DFT results

* KOCN (potassium cyanate) (space group Amm2, no. 38): DFT (PBEsol) total (electronic + ionic) dielectric constant 4.5
* PdBeLiBr5 (space group Pm, no. 6): r2SCAN+rVV10 total (electronic + ionic) dielectric constant 6.0
* Au3NaTe2 (space group R-3m, no. 166): r2SCAN meta-GGA total (electronic + ionic) dielectric constant 12.2
* Li2SiO3 (space group Cmc21): r2SCAN meta-GGA total (electronic + ionic) dielectric constant 6.0; vs measured: static permittivity = 6.7 (1 kHz to 10 MHz)
* InBiTl2S4 (space group P2/m, no. 10): r2SCAN meta-GGA total (electronic + ionic) dielectric constant 58.3
* CdNaF3 (space group Cmcm, no. 63): r2SCAN meta-GGA total (electronic + ionic) dielectric constant 14.5
* LuAgTe2 (space group R-3m): r2SCAN+rVV10 total (electronic + ionic) dielectric constant 23.7
* K2NaB3F12 (space group C2, no. 5): r2SCAN+rVV10 total (electronic + ionic) dielectric constant 4.1
* HfKF5 (space group C2/c, no. 15): r2SCAN meta-GGA total (electronic + ionic) dielectric constant 6.2
* MgP2O6 (space group C2): r2SCAN meta-GGA total (electronic + ionic) dielectric constant 4.6
* SrTlPS4 (space group P21/m, no. 11): r2SCAN+rVV10 total (electronic + ionic) dielectric constant 15.3
* CsAgCl2 (space group Cmcm): r2SCAN meta-GGA total (electronic + ionic) dielectric constant 8.3
* CsLuC2O6 (space group P-4m2, no. 115): HSE06 hybrid DFT total (electronic + ionic) dielectric constant 7.1
* SrCaIBr3 (space group P21): r2SCAN+rVV10 total (electronic + ionic) dielectric constant 8.0
* Ra2BaF6 (space group P-3m1): r2SCAN meta-GGA total (electronic + ionic) dielectric constant 7.8
* Li2BeSiO4 (lithium beryllium silicate) (space group I-4, no. 82): r2SCAN meta-GGA total (electronic + ionic) dielectric constant 6.2
* aphthitalite (tripotassium sodium disulfate): HSE06 hybrid DFT total (electronic + ionic) dielectric constant 9.0
* VO2F (vanadium dioxyfluoride) (space group Cc, no. 9): r2SCAN meta-GGA total (electronic + ionic) dielectric constant 23.8
* Rb2Hf2SnO7 (space group P-1): r2SCAN meta-GGA total (electronic + ionic) dielectric constant 11.3
* W4Sr7O19 (space group C2/c, no. 15): r2SCAN meta-GGA total (electronic + ionic) dielectric constant 30.4
* Zr3BiF15 (space group R3m, no. 160): r2SCAN meta-GGA total (electronic + ionic) dielectric constant 14.6
* SbTeI (space group R3m): HSE06+D3 total (electronic + ionic) dielectric constant 30.3
* Li2MgGeO4 (lithium magnesium germanate) (space group C2/m, no. 12): r2SCAN meta-GGA total (electronic + ionic) dielectric constant 21.4
* Ru2CrTiAs2 (space group R3m, no. 160): r2SCAN meta-GGA total (electronic + ionic) dielectric constant 52.4
* HfOF2 (hafnium oxydifluoride) (space group R-3m, no. 166): r2SCAN meta-GGA total (electronic + ionic) dielectric constant 7.8
* HgLiB3O6 (space group C2/m, no. 12): HSE06 hybrid DFT total (electronic + ionic) dielectric constant 4.1
* Re2Sb4O13 (space group P21/c, no. 14): r2SCAN+rVV10 total (electronic + ionic) dielectric constant 15.5
* PbSb2S4 (space group R-3m, no. 166): r2SCAN meta-GGA total (electronic + ionic) dielectric constant 265.2
* ReSi2CN3 (space group R3m, no. 160): r2SCAN+rVV10 total (electronic + ionic) dielectric constant 9.2
* CaRe2O8 (space group P-3m1): r2SCAN meta-GGA total (electronic + ionic) dielectric constant 4.3
* Li3NbO4 (lithium orthoniobate) (space group I-42m, no. 121): r2SCAN meta-GGA total (electronic + ionic) dielectric constant 6.3; vs measured: Li3NbO4 (I-43m): static permittivity = 15.8 (ceramic, at microwave frequency, sintered at 930 C for 2 h)
* NaLiBr2 (space group Pmc21): r2SCAN meta-GGA total (electronic + ionic) dielectric constant 4.3